First-principles data

monoclinic ZrO₂ (#14), (Ti_Zr–V_O) defect complex, charge -1, spin 1/2, on the O site with 3 Zr at a mean 2.09 Å, about C1 symmetry, nucleus: O with 3 Zr at 2.11 to 2.22 Å and 1 Ti at 2.22 Å, 2.22 Å from the atom with the most spin by PBEsol on HSE06 geometries → a_iso(¹⁷O) 0.89 MHz, ¹⁷O dipolar hyperfine coupling T (A∥ = a_iso + 2T) -2.73 MHz, ¹⁷O nuclear quadrupole coupling e²Qq/h -0.78 MHz, N↑ − N↓ in the atom's Voronoi cell 0.025 electrons
monoclinic HfO2 (P21/c), La on Hf's site next to Nb on Hf's site, charge -1, spin 1/2, about C1 symmetry, nucleus: O with 3 Hf at 2.07 to 2.32 Å, 1 Nb at 2.27 Å and 1 O at 2.37 Å, 2.27 Å from the atom with the most spin by DD-PBE0 on HSE06 geometries → a_iso(¹⁷O) 0.00 MHz, ¹⁷O dipolar hyperfine coupling T (A∥ = a_iso + 2T) -3.02 MHz, N↑ − N↓ in the atom's Voronoi cell 0.028 electrons